Simulation summary

r2SCAN+rVV10 gives TiCrC2 [R-3m] a bulk modulus of 264 GPa. r2SCAN, quasi-harmonic to first order gives Sc5Pd2Ga5 [#71] a mean linear thermal expansion at 300 K by r2SCAN of 13.1 10⁻⁶/K, a mean linear thermal expansion from 300 to 1000 K by r2SCAN of 13.8 10⁻⁶/K, a mean Grüneisen parameter at 300 K by r2SCAN of 1.73 and a thermal pressure coefficient at 300 K by r2SCAN of 3.75 MPa/K. r2SCAN predicts that the rock salt SnTe (1 0 0) surface [#225] has an ionization potential of 4.17 eV. r2SCAN+rVV10 gives AgZnGaSe3 [C222] a bulk modulus of 63 GPa.